HSE06 run on 4H-SiC in P63mc, vanadium (V, which isn't a vacancy) on Si's site next to a vacancy of Si, 4H polytype, charge -1, spin 1, on the hexagonal site of Si and the quasi-cubic site of Si, about Cs symmetry, nucleus: Si with 4 C at 1.84 to 1.90 Å, 1.84 Å from the atom with the most spin, mean of 2 alike (remark: the isotropic part lacks core polarization) finished: ²⁹Si principal hyperfine coupling constant (smallest in magnitude) = 11.9 MHz, ²⁹Si hyperfine parameter A2 (principal values ordered by magnitude) = 12.9 MHz, largest-magnitude principal value of the ²⁹Si hyperfine tensor = 13.6 MHz